Within r2SCAN, In2Al2N3As [P3m1] is found to have a density of 5.296 g/cm^3, an average nearest-neighbor distance ⟨dNN⟩ of 2.027 angstrom, a length of lattice vector a of 3.534 angstrom, a lattice parameter c of 11.61 angstrom and a mean nearest-neighbor distance dNN(Al) of 1.861 angstrom.
Within TASK, W2HfVS8 [Pmm2] (1 + 1 superlattice) (remark: doubtful: the average over energy may be far from the value at the Fermi level itself, and can even change the other way) is found to have an electronic DOS in a window of about ±0.4 eV centered on the Fermi energy of 0.402 states/eV per atom.